First-principles data

Formula  Space group  Theory  Result
Zr6Co2N  P21/c  r2SCAN  nearest-neighbour Zr–N distance 2.24 Å; nearest-neighbour Zr–Co distance 2.52 Å
CaHfRh  P4/nmm  r2SCAN  nearest-neighbour Hf–Rh distance 2.64 Å; nearest-neighbour Ca–Rh distance 3.23 Å
Na2SrMnI6 (sodium strontium manganese iodide)  R3  r2SCAN+U+rVV10  nearest-neighbour Mn–I distance 2.92 Å; nearest-neighbour Na–I distance 3.09 Å; nearest-neighbour Sr–I distance 3.23 Å
intermetallic Mg2PdSn2  C2/m  r2SCAN  nearest-neighbour Pd–Sn distance 2.70 Å; nearest-neighbour Mg–Pd distance 2.75 Å
intermetallic V6WFe  Amm2  r2SCAN  nearest-neighbour V–Fe distance 2.54 Å; shortest V–V bond length 2.54 Å; nearest-neighbour V–W distance 2.57 Å
K2ZrI6 (potassium zirconium iodide)  R-3  r2SCAN+rVV10  nearest-neighbour Zr–I distance 2.87 Å; nearest-neighbour K–I distance 3.50 Å
La2Rh3PdSi4 (lanthanum rhodium palladium silicide)  P-4m2  r2SCAN  nearest-neighbour Rh–Si distance 2.44 Å; nearest-neighbour Pd–Si distance 2.48 Å; nearest-neighbour La–Si distance 3.20 Å
intermetallic HfTiMnRh  F-43m  r2SCAN  nearest-neighbour Hf–Mn distance 2.70 Å; nearest-neighbour Hf–Rh distance 2.70 Å; nearest-neighbour Ti–Mn distance 2.70 Å
RbAgPuTe3 (rubidium silver plutonium telluride)  Cmcm  r2SCAN+rVV10  nearest-neighbour Ag–Te distance 2.76 Å; nearest-neighbour Pu–Te distance 3.07 Å; nearest-neighbour Rb–Te distance 3.65 Å
C18H14BrN3O2  P-1  r2SCAN+rVV10  nearest-neighbour C–H distance 1.08 Å; nearest-neighbour C–O distance 1.22 Å; nearest-neighbour C–N distance 1.31 Å; shortest N–N bond length 1.33 Å; shortest C–C bond length 1.38 Å; nearest-neighbour C–Br distance 1.90 Å
B4 C1 W6  Pbam  r2SCAN  shortest B–B bond length 1.87 Å; nearest-neighbour W–C distance 2.08 Å; nearest-neighbour W–B distance 2.31 Å
CaIn2S4  Imma  r2SCAN  nearest-neighbour In–S distance 2.46 Å; nearest-neighbour Ca–S distance 2.74 Å
PuMoB4 (plutonium molybdenum boride)  Pbam  r2SCAN  shortest B–B bond length 1.77 Å; nearest-neighbour Mo–B distance 2.37 Å; nearest-neighbour Pu–B distance 2.71 Å
K1 O4 Rb1 Te1  Ama2  r2SCAN  nearest-neighbour Te–O distance 1.82 Å; nearest-neighbour K–O distance 2.70 Å; nearest-neighbour Rb–O distance 2.81 Å
Dy2TmN3 (dysprosium thulium nitride)  P-3m1  r2SCAN  nearest-neighbour Tm–N distance 2.41 Å; nearest-neighbour Dy–N distance 2.44 Å
RbRe2O2F9  P2/c  r2SCAN+rVV10  nearest-neighbour Re–O distance 1.66 Å; nearest-neighbour Re–F distance 1.87 Å; nearest-neighbour Rb–F distance 2.85 Å